DFT results

Task: estimate the r2SCAN meta-GGA result for Zr2B in #166.
Answer: E_form -0.50 eV/atom